Relaxed structures from a DFT study of an N vacancy near the interface of Si3N4 on Si(111)

They can include metastable forms and reference structures, such as a clean host or a free molecule. Learned potentials proposed many of the starting structures, and made any amorphous part.

A periodic cell (H25N82Si172, charge +1), relaxed in HSE06:
279
Lattice="11.5491 0 0 0 13.3358 0 -0.9832 0.6514 26.3475" pbc="T T T"
Si 1.614 3.354 0.498
Si 7.427 6.491 0.466
Si 11.135 6.673 0.457
Si 3.593 6.882 0.625
Si 1.792 10.158 0.648
Si 11.231 0.291 0.713
Si 5.282 3.57 0.709
Si 3.503 0.162 0.761
Si 5.69 10.198 0.768
Si 9.324 10.215 0.93
Si 9.346 3.365 0.99
Si 7.504 0.174 1.141
Si 1.619 5.654 1.206
Si 11.321 8.982 1.264
Si 7.479 8.832 1.409
Si 5.445 5.73 1.542
Si 3.683 9.077 1.469
Si 1.581 12.374 1.483
Si 3.487 2.357 1.571
Si 7.265 2.461 1.613
Si 9.324 5.646 1.589
Si 5.477 12.4 1.575
Si 11.324 2.385 1.712
Si 9.442 12.402 1.798
Si 1.659 5.671 3.682
Si 11.324 8.998 3.72
Si 3.633 9.039 3.827
Si 7.451 8.965 3.808
Si 3.556 2.37 3.916
Si 5.511 5.73 3.902
Si 9.351 5.697 3.932
Si 1.628 12.375 3.865
Si 5.487 12.402 3.912
Si 7.386 2.408 3.952
Si 11.304 2.362 4.023
Si 9.426 12.376 4.082
Si 1.688 7.889 4.542
Si 3.562 4.602 4.635
Si 9.4 7.933 4.628
Si 7.423 11.232 4.611
Si 3.57 11.257 4.623
Si 1.668 1.238 4.743
Si 5.484 1.279 4.722
Si 7.418 4.613 4.726
Si 11.31 4.608 4.66
Si 5.522 7.939 4.684
Si 11.327 11.19 4.698
Si 9.328 1.289 4.75
Si 1.688 7.897 6.936
Si -0.26 4.592 7.024
Si 3.584 4.586 7.022
Si 5.512 7.943 7.036
Si 9.377 7.925 6.993
Si -0.245 11.246 7.047
Si 3.588 11.259 6.97
Si 7.41 11.26 6.987
Si 1.676 1.255 7.089
Si 5.51 1.278 7.067
Si 9.334 1.269 7.098
Si 7.441 4.609 7.072
Si 1.686 10.126 7.737
Si 9.334 10.149 7.747
Si 1.652 3.494 7.848
Si -0.238 6.81 7.762
Si 3.598 6.795 7.801
Si 7.433 6.837 7.807
Si 5.496 10.169 7.816
Si -0.266 13.497 7.839
Si 3.608 13.457 7.803
Si 5.526 3.501 7.867
Si 9.357 3.484 7.871
Si 7.402 13.475 7.868
Si -0.236 6.802 10.108
Si 9.315 10.143 10.082
Si 1.684 10.158 10.065
Si 3.631 13.45 10.134
Si 1.646 3.505 10.223
Si 9.347 3.465 10.246
Si 3.62 6.771 10.168
Si 7.41 6.829 10.16
Si 5.49 10.174 10.184
Si -0.257 13.538 10.206
Si 5.563 3.494 10.252
Si 7.394 13.47 10.259
Si -0.266 9.057 10.726
Si 3.605 2.343 10.837
Si 9.351 5.728 10.868
Si 3.56 9.003 10.857
Si 7.4 9.041 10.944
Si 1.69 12.384 10.871
Si 9.368 12.352 10.865
Si 1.679 5.74 11.009
Si -0.274 2.429 11.117
Si 5.542 5.711 11.097
Si 5.47 12.352 11.124
Si 7.444 2.337 11.159
Si -0.304 9.06 13.013
Si 3.608 2.339 13.134
Si 9.354 5.806 13.184
Si 3.474 9.021 13.176
Si 9.38 12.343 13.178
Si 1.662 12.456 13.205
Si 7.32 9.055 13.303
Si 1.775 5.797 13.397
Si -0.282 2.575 13.549
Si 5.59 5.701 13.532
Si 7.476 2.299 13.628
Si 5.398 12.313 13.563
Si 9.334 8.038 13.906
Si -0.206 11.246 13.856
Si 7.458 11.267 14.035
Si 1.675 1.363 14.053
Si 3.643 4.469 14.076
Si 1.515 8.051 14.08
Si 3.375 11.116 14.146
Si 9.544 1.073 14.25
Si -0.255 5.036 14.196
Si 5.341 7.992 14.156
Si 5.33 1.21 14.334
Si 7.639 4.654 14.319
H 7.714 11.138 15.503
N 9.67 8.219 15.621
N 0.142 11.22 15.6
N 3.579 3.892 15.686
N 1.997 1.458 15.756
H 7.053 2.253 15.774
N -0.551 5.892 15.798
N 1.035 8.417 15.812
N 2.969 10.416 15.78
N 9.876 13.611 15.811
N 5.015 8.272 15.882
N 8.087 4.858 16.011
H 9.368 9.119 15.979
N 4.811 1.247 16.067
Si 3.385 2.267 16.305
Si -0.428 7.61 16.311
Si 1.309 10.101 16.289
H 1.453 0.927 16.438
H 5.561 7.691 16.513
Si 9.704 5.056 16.611
Si 4.351 9.685 16.57
Si -0.599 12.402 16.602
H -0.286 3.277 16.68
N 7.152 2.341 16.783
N 10.276 3.444 16.828
N 5.388 11.019 16.882
Si 7.111 4.016 17.249
Si 8.83 13.444 17.168
Si 4.051 4.428 17.271
H 3.206 12.978 17.317
N 7.143 13.146 17.271
Si 5.987 1.212 17.362
N 5.652 4.72 17.496
H 8.146 7.938 17.544
H 2.573 6.314 17.575
N 9.648 11.932 17.614
N 0.55 13.106 17.723
Si 6.71 11.57 17.808
N 3.343 2.895 17.892
N 2.925 5.492 18.044
N 1 10.425 17.993
N 9.547 5.864 18.133
N 10.84 8.181 18.05
N 3.112 12.389 18.136
H 0.077 0.508 18.24
Si 9.66 2.78 18.265
N 3.928 9.633 18.334
Si 4.407 11.34 18.318
N 9.461 1.094 18.408
Si 9.256 7.49 18.375
N 7.829 10.376 18.489
N 8.177 3.654 18.631
Si 1.531 11.998 18.608
H 10.105 5.449 18.87
N 5.173 1.413 19.02
Si 0.092 9.372 19.01
H 0.147 3.618 19.143
Si 9.237 11.238 19.087
N 5.726 11.975 19.197
N -0.582 2.969 19.403
H 7.381 1.162 19.497
Si 3.813 2.559 19.453
N 6.1 8.181 19.458
Si 4.464 8.538 19.474
Si 3.071 5.592 19.723
Si 7.337 9.33 19.703
Si 8.717 0.697 19.888
H 1.664 1.828 19.89
N 3.594 7.236 20.003
N 8.463 7.841 19.996
N 10.359 10.197 19.977
Si 5.587 13.458 20.078
Si 7.784 4.171 20.174
N 8.581 12.346 20.246
N 4.074 4.194 20.264
N 6.629 5.438 20.341
N 1.221 9.028 20.327
N 1.633 11.949 20.349
N 2.48 1.967 20.481
Si 6.86 7.043 20.516
N 1.547 6.1 20.6
Si 2.155 7.687 20.849
H 9.085 7.937 20.805
H 4.306 9.411 20.836
Si 10.381 3.17 20.977
N 9.264 4.506 20.95
N 9.204 1.814 21.127
N 6.742 3.19 21.197
Si 5.511 4.414 21.232
N 7.13 10.022 21.231
N 4.446 12.926 21.24
Si 1.384 10.501 21.3
N 6.688 13.827 21.478
Si 2.851 12.49 21.553
Si 7.74 11.65 21.714
N 0.308 3.903 21.782
Si 10.235 10.156 21.756
Si 7.63 1.917 21.918
Si 0.621 5.555 21.92
Si 2.106 1.928 22.19
N 6.532 7.397 22.174
N 2.813 10.863 22.214
Si 3.698 9.49 22.402
Si 9.423 5.025 22.533
N 10.669 6.234 22.488
N 2.683 8.134 22.459
N 0.193 10.469 22.478
Si 6.621 9.02 22.59
N 9.139 11.226 22.557
Si 5.534 13.128 22.552
N 9.622 8.759 22.732
N 2.48 13.632 22.728
N 5.194 4.991 22.871
N 6.54 11.886 23.06
N 0.639 1.905 23.176
N 3.352 2.678 23.236
H 2.459 5.325 23.292
N 8.05 5.505 23.323
N 5.096 9.508 23.252
N 9.966 3.62 23.425
N 1.565 5.799 23.368
Si 6.461 6.117 23.404
Si 0.114 3.506 23.493
N 7.822 1.881 23.622
Si 10.44 7.494 23.633
Si 8.94 9.994 23.768
Si 1.882 7.439 23.864
N 5 0.596 23.961
Si 3.326 1.059 24.008
Si 4.412 3.839 24.001
N 0.385 8.216 24.124
N 7.343 9.575 24.096
Si 0.209 9.963 24.15
Si 5.999 10.685 24.166
Si 6.383 1.533 24.543
Si 9.131 2.653 24.576
Si 0.612 1.685 24.889
N 5.628 2.986 24.867
N 10.203 10.231 24.873
Si 8.349 5.689 25.009
H 3.866 7.809 24.993
H 2.042 11.231 24.982
N 9.668 6.875 25.116
N 0.653 3.449 25.166
H 6.299 3.659 25.229
N 6.731 6.449 25.158
N 2.906 7.576 25.218
N 10.361 1.446 25.331
H 3.355 5.527 25.343
N 1.171 10.803 25.256
H 10.18 11.143 25.309
H 5.024 12.295 25.313
N 2.19 0.955 25.361
N 3.881 4.664 25.393
N 5.083 11.287 25.44
N 8.528 4.015 25.587
H 7.692 13.336 25.598
H 8.147 11.254 25.84
N 7.087 0.77 25.851

A periodic cell (H25N82Si172, charge +1), relaxed in HSE06:
279
Lattice="11.5491 0 0 0 13.3358 0 -0.9832 0.6514 26.3475" pbc="T T T"
Si 1.621 3.359 0.492
Si 7.435 6.494 0.463
Si 11.145 6.674 0.456
Si 3.606 6.883 0.606
Si 1.808 10.156 0.647
Si 11.24 0.294 0.712
Si 5.287 3.575 0.699
Si 5.702 10.199 0.746
Si 3.509 0.164 0.759
Si 9.338 10.22 0.924
Si 9.355 3.368 0.994
Si 7.511 0.176 1.143
Si 1.631 5.658 1.198
Si 11.334 8.984 1.257
Si 7.49 8.837 1.397
Si 5.452 5.733 1.537
Si 3.699 9.075 1.463
Si 1.588 12.373 1.481
Si 3.494 2.36 1.566
Si 7.27 2.464 1.61
Si 9.332 5.65 1.589
Si 5.484 12.398 1.565
Si 11.333 2.388 1.711
Si 9.45 12.404 1.798
Si 1.665 5.671 3.675
Si 11.328 8.998 3.717
Si 3.64 9.036 3.823
Si 7.454 8.965 3.798
Si 3.559 2.37 3.913
Si 7.389 2.407 3.95
Si 5.516 5.728 3.897
Si 9.355 5.697 3.932
Si 1.631 12.374 3.863
Si 5.489 12.399 3.904
Si 11.308 2.362 4.023
Si 9.43 12.374 4.082
Si 1.692 7.889 4.538
Si 3.565 4.602 4.633
Si 9.402 7.934 4.625
Si 7.425 11.231 4.607
Si 3.573 11.254 4.619
Si 1.672 1.236 4.742
Si 5.486 1.276 4.717
Si 9.332 1.288 4.75
Si 7.421 4.612 4.724
Si 11.315 4.608 4.656
Si 5.527 7.937 4.681
Si 11.33 11.187 4.699
Si 1.689 7.894 6.934
Si -0.259 4.59 7.021
Si 3.584 4.585 7.021
Si 5.513 7.939 7.034
Si 9.375 7.924 6.991
Si -0.246 11.242 7.05
Si 3.587 11.255 6.968
Si 7.408 11.258 6.985
Si 1.676 1.252 7.088
Si 5.509 1.275 7.065
Si 9.335 1.266 7.099
Si 7.441 4.606 7.071
Si 1.686 10.121 7.738
Si 9.331 10.146 7.75
Si 1.651 3.492 7.846
Si -0.24 6.809 7.759
Si 3.598 6.795 7.802
Si 7.432 6.834 7.809
Si 5.495 10.165 7.815
Si -0.266 13.494 7.841
Si 3.607 13.453 7.801
Si 5.525 3.499 7.865
Si 9.356 3.481 7.869
Si 7.4 13.472 7.867
Si -0.242 6.8 10.105
Si 9.305 10.138 10.086
Si 1.68 10.151 10.067
Si 3.626 13.445 10.134
Si 1.642 3.501 10.221
Si 9.343 3.461 10.244
Si 3.615 6.77 10.171
Si 7.404 6.824 10.163
Si 5.484 10.168 10.185
Si -0.26 13.532 10.21
Si 5.558 3.492 10.251
Si 7.39 13.467 10.259
Si -0.274 9.054 10.726
Si 3.6 2.339 10.834
Si 9.347 5.723 10.869
Si 3.556 9 10.868
Si 9.362 12.348 10.868
Si 1.687 12.375 10.875
Si 1.672 5.737 11.005
Si 7.39 9.034 10.953
Si -0.279 2.425 11.116
Si 5.535 5.708 11.102
Si 5.465 12.346 11.122
Si 7.44 2.334 11.156
Si -0.318 9.056 13.013
Si 3.598 2.332 13.131
Si 9.345 5.798 13.186
Si 3.47 9.013 13.192
Si 9.369 12.341 13.181
Si 1.658 12.44 13.21
Si 7.302 9.045 13.316
Si 1.765 5.795 13.391
Si -0.288 2.568 13.548
Si 5.577 5.69 13.54
Si 7.468 2.299 13.624
Si 5.396 12.313 13.563
Si 9.32 8.03 13.905
Si -0.219 11.242 13.86
Si 1.667 1.348 14.048
Si 7.45 11.259 14.043
Si 3.625 4.462 14.075
Si 1.502 8.048 14.077
Si -0.261 5.032 14.198
Si 5.327 7.975 14.188
Si 3.38 11.108 14.163
Si 9.531 1.073 14.252
Si 5.325 1.212 14.331
Si 7.629 4.651 14.323
H 7.694 11.141 15.513
N 9.654 8.208 15.62
N 0.129 11.226 15.61
N 3.542 3.881 15.684
N 1.993 1.425 15.751
H 7.079 2.233 15.776
N -0.546 5.887 15.809
N 1.016 8.427 15.804
N 2.969 10.409 15.819
N 9.857 13.613 15.817
N 4.988 8.242 15.921
N 8.078 4.856 16.014
H 9.342 9.102 15.982
N 4.808 1.246 16.064
Si 3.369 2.251 16.303
Si -0.44 7.613 16.311
Si 1.288 10.101 16.281
H 1.43 0.922 16.436
Si 9.696 5.052 16.616
H 5.463 7.611 16.563
Si 4.337 9.654 16.594
Si -0.619 12.412 16.604
H -0.303 3.259 16.671
N 7.161 2.327 16.786
N 10.263 3.438 16.829
N 5.394 10.925 16.992
Si 7.101 4.007 17.25
Si 8.812 13.447 17.177
Si 4.029 4.414 17.265
H 3.178 12.975 17.284
N 7.125 13.13 17.269
Si 5.979 1.215 17.364
N 5.631 4.692 17.488
H 8.129 7.94 17.538
H 2.04 5.66 17.564
N 9.641 11.939 17.628
N 0.53 13.108 17.728
N 3.311 2.875 17.884
Si 6.725 11.563 17.854
N 2.93 5.519 18.017
N 10.825 8.197 18.043
N 1.04 10.407 18.005
N 9.544 5.87 18.131
N 3.095 12.406 18.119
H 0.045 0.498 18.254
Si 9.648 2.78 18.271
N 9.445 1.094 18.419
Si 9.242 7.494 18.367
Si 4.407 11.402 18.353
N 3.831 9.654 18.464
N 7.844 10.384 18.513
N 8.17 3.662 18.63
H 2.803 9.629 18.554
Si 1.515 12.019 18.622
H 10.062 5.446 18.891
N 5.171 1.434 19.01
Si 0.081 9.367 19.024
H 0.139 3.616 19.143
Si 9.246 11.25 19.111
N 5.729 12.008 19.221
Si 3.8 2.573 19.449
N -0.591 2.967 19.402
H 7.367 1.141 19.485
N 6.07 8.248 19.5
Si 3.066 5.609 19.7
Si 7.353 9.336 19.725
Si 8.706 0.704 19.907
H 1.659 1.835 19.896
Si 4.458 8.643 19.872
N 3.612 7.214 20.036
N 8.46 7.839 19.981
N 10.368 10.205 19.989
Si 5.601 13.511 20.096
N 4.076 4.207 20.244
Si 7.783 4.198 20.171
N 6.617 5.459 20.311
N 1.237 9.018 20.304
N 1.629 11.952 20.345
N 8.582 12.354 20.271
N 2.478 1.975 20.482
Si 6.843 7.062 20.504
N 1.518 6.093 20.554
H 9.08 7.921 20.794
N 9.267 4.527 20.942
Si 2.159 7.662 20.864
Si 10.378 3.182 20.978
N 9.194 1.833 21.128
N 6.75 3.226 21.2
Si 5.505 4.435 21.219
N 4.451 12.967 21.238
N 7.195 10.019 21.252
Si 1.425 10.484 21.305
N 6.675 0.555 21.486
Si 2.872 12.471 21.555
Si 7.775 11.631 21.742
N 0.305 3.908 21.773
Si 10.259 10.157 21.778
Si 7.627 1.953 21.93
Si 0.625 5.559 21.904
Si 3.825 9.44 22.121
N 2.88 10.838 22.147
Si 2.117 1.915 22.191
N 6.563 7.39 22.173
N 2.681 8.153 22.444
Si 9.43 5.033 22.532
N 10.676 6.239 22.488
N 0.229 10.453 22.48
Si 5.545 13.147 22.549
Si 6.649 9.012 22.598
N 9.178 11.238 22.586
N 9.635 8.764 22.745
N 2.484 13.617 22.73
N 5.194 4.997 22.866
N 6.556 11.902 23.044
N 0.649 1.91 23.172
N 3.362 2.668 23.232
H 2.489 5.353 23.235
N 5.114 9.511 23.184
N 8.055 5.495 23.327
N 1.586 5.808 23.338
N 9.974 3.621 23.418
Si 6.468 6.115 23.402
Si 0.124 3.512 23.485
N 7.827 1.896 23.63
Si 10.456 7.494 23.64
Si 1.909 7.459 23.837
Si 8.956 9.997 23.789
Si 3.331 1.049 24.009
Si 4.414 3.839 23.996
N 5.008 13.926 23.973
N 0.398 8.207 24.135
N 7.352 9.589 24.103
Si 5.977 10.678 24.125
Si 0.236 9.951 24.157
Si 6.388 1.536 24.549
Si 9.141 2.659 24.578
Si 0.619 1.69 24.885
N 5.63 2.989 24.866
N 10.232 10.233 24.886
Si 8.357 5.689 25.01
H 3.856 7.907 24.977
H 2.117 11.126 25.001
N 9.675 6.875 25.118
N 0.657 3.455 25.16
H 6.301 3.665 25.223
N 6.738 6.448 25.157
N 2.926 7.574 25.205
N 10.37 1.45 25.331
H 3.398 5.556 25.325
N 1.199 10.794 25.26
H 10.214 11.155 25.302
H 5.011 12.287 25.283
N 2.195 0.96 25.361
N 3.884 4.67 25.385
N 5.079 11.28 25.416
N 8.543 4.019 25.592
H 7.69 13.333 25.598
H 8.171 11.27 25.836
N 7.097 0.776 25.855

A periodic cell (H25N82Si172, net moment 1 μB), relaxed in HSE06:
279
Lattice="11.5491 0 0 0 13.3358 0 -0.9832 0.6514 26.3475" pbc="T T T"
Si 1.614 3.362 0.545
Si 7.419 6.487 0.463
Si 11.123 6.662 0.462
Si 11.244 0.299 0.703
Si 5.289 3.545 0.726
Si 3.567 6.835 0.688
Si 1.76 10.154 0.686
Si 5.687 10.201 0.748
Si 3.503 0.168 0.767
Si 9.312 10.211 0.931
Si 9.342 3.367 1
Si 7.511 0.16 1.131
Si 1.588 5.646 1.266
Si 11.298 8.97 1.264
Si 7.466 8.829 1.403
Si 3.676 9.066 1.452
Si 1.581 12.38 1.489
Si 3.487 2.353 1.602
Si 7.268 2.443 1.611
Si 9.311 5.644 1.598
Si 5.448 5.709 1.561
Si 5.475 12.399 1.564
Si 11.316 2.382 1.726
Si 9.452 12.401 1.786
Si 1.643 5.667 3.716
Si 11.317 8.994 3.716
Si 3.633 9.037 3.813
Si 7.447 8.964 3.8
Si 3.556 2.369 3.937
Si 7.385 2.4 3.948
Si 5.513 5.724 3.914
Si 9.345 5.698 3.936
Si 1.632 12.387 3.859
Si 5.488 12.403 3.899
Si 11.298 2.361 4.034
Si 9.43 12.377 4.069
Si 1.685 7.894 4.543
Si 3.559 4.601 4.646
Si 9.396 7.934 4.627
Si 7.425 11.235 4.595
Si 3.571 11.259 4.608
Si 5.486 1.274 4.725
Si 7.418 4.604 4.726
Si 11.296 4.604 4.679
Si 5.52 7.939 4.68
Si 11.333 11.195 4.675
Si 1.664 1.241 4.755
Si 9.325 1.285 4.753
Si 1.69 7.903 6.932
Si 3.585 4.586 7.026
Si 11.285 4.593 7.037
Si 5.513 7.946 7.03
Si 9.38 7.93 6.986
Si -0.233 11.263 7.012
Si 3.591 11.268 6.952
Si 7.415 11.268 6.968
Si 1.675 1.261 7.096
Si 5.514 1.275 7.066
Si 9.334 1.271 7.098
Si 7.444 4.602 7.065
Si 1.686 10.139 7.712
Si 9.356 10.167 7.702
Si -0.236 6.816 7.761
Si 3.599 6.797 7.793
Si 7.436 6.831 7.786
Si 5.499 10.179 7.792
Si -0.267 13.502 7.839
Si 3.608 13.461 7.802
Si 1.651 3.499 7.857
Si 5.528 3.497 7.861
Si 9.355 3.483 7.879
Si 7.406 13.475 7.869
Si 1.686 10.18 10.031
Si 9.358 10.176 10.021
Si -0.23 6.812 10.106
Si 7.421 6.824 10.13
Si 3.631 13.462 10.134
Si 1.647 3.512 10.231
Si 5.571 3.494 10.239
Si 3.624 6.774 10.155
Si 5.498 10.186 10.153
Si -0.259 13.548 10.207
Si 9.347 3.469 10.252
Si 7.402 13.475 10.26
Si -0.251 9.072 10.709
Si 3.611 2.357 10.842
Si 3.555 9.017 10.8
Si 7.453 9.064 10.816
Si 9.358 5.734 10.867
Si 1.688 12.397 10.868
Si 9.374 12.359 10.88
Si 1.683 5.749 11.01
Si -0.275 2.436 11.124
Si 5.551 5.708 11.073
Si 5.473 12.359 11.11
Si 7.447 2.339 11.167
Si -0.274 9.085 12.997
Si 3.613 2.367 13.142
Si 3.472 9.042 13.102
Si 7.408 9.086 13.129
Si 9.358 5.814 13.184
Si 9.384 12.342 13.201
Si 1.664 12.476 13.201
Si 1.773 5.808 13.397
Si 5.601 5.716 13.497
Si 5.399 12.329 13.543
Si 7.478 2.303 13.64
Si -0.288 2.579 13.559
Si 5.439 8.059 13.901
Si 9.368 8.055 13.874
Si -0.192 11.258 13.88
Si 1.68 1.387 14.05
Si 7.445 11.249 14.004
Si 3.646 4.499 14.091
Si 1.53 8.064 14.063
Si 3.379 11.128 14.11
Si -0.258 5.044 14.206
Si 9.549 1.066 14.284
Si 5.322 1.226 14.345
Si 7.636 4.66 14.319
N 5.363 8.586 15.536
H 7.631 11.042 15.472
N 9.674 8.236 15.594
N 0.166 11.225 15.615
N 3.55 3.932 15.708
N 3 10.44 15.731
N 1.981 1.494 15.754
H 7.095 2.193 15.792
N -0.556 5.892 15.812
N 1.034 8.43 15.783
N 9.874 13.585 15.839
N 8.07 4.846 16.013
H 9.36 9.128 15.961
N 4.796 1.266 16.074
H 6.064 8.186 16.153
Si 3.37 2.292 16.323
Si -0.429 7.629 16.309
Si 1.347 10.101 16.296
H 1.546 0.841 16.408
Si 4.341 9.571 16.483
Si 9.689 5.049 16.623
Si -0.561 12.4 16.645
H -0.323 3.237 16.658
N 7.156 2.3 16.801
N 10.244 3.425 16.811
N 7.087 13.059 17.248
Si 8.803 13.379 17.184
Si 7.1 3.987 17.255
Si 4.042 4.454 17.299
Si 5.969 1.185 17.376
H 3.343 7.62 17.425
N 5.302 10.648 17.403
N 5.645 4.682 17.526
H 8.18 7.949 17.533
H 3.493 12.454 17.462
H 2.052 5.62 17.717
N 3.692 8.54 17.68
N 9.695 11.923 17.657
N 0.662 13.065 17.72
N 3.295 2.932 17.906
N 1.014 10.397 18.003
Si 6.655 11.529 17.951
N 2.998 5.621 18.078
N 9.537 5.857 18.142
N 10.85 8.169 18.052
H 0.287 0.534 18.215
Si 9.625 2.748 18.248
N 9.409 1.069 18.409
Si 9.258 7.486 18.397
N 3.23 12.121 18.384
N 7.874 10.387 18.53
N 8.165 3.651 18.632
Si 1.578 11.938 18.674
H 9.994 5.395 18.918
Si 4.469 11.052 18.925
N 5.157 1.443 19.019
Si 0.125 9.341 19.034
H 0.139 3.57 19.088
Si 9.273 11.23 19.133
Si 4.411 8.616 19.214
N -0.603 2.944 19.366
N 6.082 8.23 19.418
N 5.842 12.025 19.38
H 7.358 1.104 19.508
Si 3.812 2.612 19.464
Si 7.339 9.323 19.706
Si 3.154 5.72 19.781
Si 8.71 0.685 19.918
H 1.694 1.806 19.925
N 8.443 7.832 19.996
N 10.393 10.173 20.006
Si 5.6 13.537 20.131
Si 7.778 4.204 20.169
N 3.713 7.362 20.164
N 4.093 4.248 20.28
N 6.62 5.463 20.331
N 1.261 9.03 20.347
N 8.617 12.344 20.295
N 1.561 11.98 20.413
N 2.502 2.011 20.505
Si 6.781 7.08 20.486
N 1.625 6.172 20.631
H 9.047 7.913 20.82
Si 10.386 3.186 20.942
N 9.266 4.52 20.936
Si 2.252 7.76 20.959
N 9.203 1.837 21.124
N 6.764 3.238 21.215
Si 5.524 4.442 21.247
N 7.143 10 21.242
Si 1.409 10.491 21.318
N 4.429 12.992 21.272
N 6.656 0.601 21.523
Si 2.852 12.472 21.588
N 0.275 3.933 21.722
Si 7.766 11.594 21.723
Si 0.608 5.574 21.85
Si 10.269 10.119 21.784
Si 7.642 1.965 21.94
N 2.882 10.816 22.114
Si 2.151 1.934 22.209
N 6.501 7.402 22.166
Si 9.435 5.043 22.521
N 10.67 6.263 22.455
N 0.229 10.4 22.522
N 2.61 8.115 22.617
Si 6.536 9.027 22.571
N 9.169 11.195 22.571
Si 5.548 13.152 22.566
N 9.627 8.732 22.747
N 2.468 13.63 22.765
N 5.204 4.999 22.892
N 6.57 11.905 23.045
N 0.705 2.027 23.194
N 3.409 2.669 23.239
Si 3.391 9.586 23.156
H 2.381 5.232 23.312
N 8.053 5.514 23.315
N 5.062 9.552 23.251
N 1.47 5.681 23.385
Si 6.464 6.138 23.392
Si 0.187 3.642 23.503
N 10.02 3.695 23.466
N 7.866 1.919 23.64
Si 10.42 7.475 23.649
Si 8.929 9.96 23.767
Si 1.801 7.343 23.937
Si 3.346 1.057 24.029
Si 4.448 3.833 24.014
N 5.022 13.926 24.003
N 7.326 9.564 24.075
Si 6.008 10.692 24.15
N 0.339 8.162 24.239
Si 0.199 9.918 24.199
Si 6.42 1.541 24.548
Si 9.178 2.691 24.579
Si 0.64 1.757 24.894
N 5.676 2.998 24.878
N 10.178 10.202 24.898
Si 8.338 5.679 25.003
H 3.814 7.485 25.043
N 9.652 6.851 25.13
H 2.059 11.076 25.06
N 0.67 3.497 25.216
H 6.365 3.67 25.209
N 6.724 6.445 25.159
N 10.395 1.481 25.333
N 2.838 7.386 25.292
N 1.111 10.823 25.302
H 10.157 11.134 25.29
H 5.069 12.323 25.318
N 2.203 0.997 25.378
N 3.878 4.617 25.414
H 3.268 5.423 25.381
N 5.12 11.314 25.443
N 8.527 4.022 25.602
H 7.71 13.323 25.596
H 8.137 11.252 25.843
N 7.115 0.763 25.852
